DFT results

compound & symmetry & case & theory & result \\
\hline
Si2N2O & Cmc21 & -3% biaxial strain in the (010) plane & PET-OMAD-S (machine-learned potential) & strain energy 20.45 meV per atom; average in-plane stress (σ_xx + σ_yy)/2 (tensile > 0) -9.049 GPa \\
tungsten dioxide & Fm-3m, #225 & under biaxial strain of +0.5% in the (001) plane & PET-MAD-S 1.6 (machine-learned potential) & strain energy 0.978 meV per atom; average in-plane stress (σ_xx + σ_yy)/2 (tensile > 0) 3.198 GPa \\
Ge6SiC & P3m1, #156 & under biaxial strain of +1.5% in the (0001) plane & PET-OMAD-S (machine-learned potential) & strain energy 4.414 meV per atom; average in-plane stress (σ_xx + σ_yy)/2 (tensile > 0) 2.350 GPa \\
lutetium cobalt carbide (LuCoC2) & Amm2, #38 & shear strain of +2.25% between the [001] and [010] directions & HSE12 & strain energy 2.995 meV per atom; shear stress 3.764 GPa \\
Mg2Zn3S3Te2 & R3m & +2% uniaxial strain along [1-100] & AM05 & strain energy 1.843 meV per atom; uniaxial stress (tension positive) 1.186 GPa \\
hcp Ru & P63/mmc & -2% uniaxial strain along [1-100] & PET-MAD-S 1.6 (machine-learned potential) & strain energy 6.978 meV per atom; uniaxial stress (tension positive) -8.406 GPa \\
nickel platinum silver oxide (NiPtAg2O4) & P2/m, #10 & uniaxial [010] strain of +3% & DFT (PBEsol) & strain energy 6.652 meV per atom; uniaxial stress (tension positive) 5.577 GPa \\
magnesium lead sulfide (Mg2PbS3) & P-3m1, #164 & under biaxial strain of -1% in the (0001) plane & r2SCAN meta-GGA & strain energy 1.779 meV per atom; average in-plane stress (σ_xx + σ_yy)/2 (tensile > 0) -1.358 GPa \\